Computed values

isolated slab with 5 metal-atom layers built from bulk ferroelectric Pca21 HfO2 in the (111) orientation, c as the polar axis, uptake of 3 H2O per surface in a 45 Å² cell by LDA on r2SCAN+rVV10 geometries (remark: not checked against measurements; includes the effect of the field from its faces' net charge) -> slab energy in excess of the bulk crystal and free H2O at 0 K, divided by the total area of both surfaces -0.178 J m⁻², energy above the monoclinic bulk (space group P21/c), with H2O referenced to the free molecule at 0 K -1.2 meV per cation
isolated slab with 8 metal-atom layers built from bulk ferroelectric Pca21 Hf0.5Zr0.5O2 in the (011) orientation, 1×2 slab, polar along c, layer-by-layer Hf/Zr ordering, each 75 Å² cell carrying 1 added OH⁻ on its positive face and as many H⁺ on its negative face by PBEsol on r2SCAN+rVV10 geometries (remark: not checked against measurements; includes the effect of the field from its faces' net charge) -> slab energy in excess of the bulk crystal and free H2O at 0 K, divided by the total area of both surfaces 1.346 J m⁻², energy above the monoclinic bulk (space group P21/c), with H2O referenced to the free molecule at 0 K 449.0 meV per cation
isolated slab with 3 metal-atom layers built from bulk ferroelectric Pca21 ZrO2 in the (110) orientation, polar axis: c, adsorbates: none by PBEsol on r2SCAN+rVV10 geometries (remark: not checked against measurements; the film left that phase as it relaxed, and what it became depends on the search) -> slab energy in excess of the bulk crystal divided by the total area of both surfaces 1.465 J m⁻², relative energy ΔE referenced to monoclinic P21/c bulk 1185.4 meV per cation, size of the vacuum-level shift from one face to the other 0.00 eV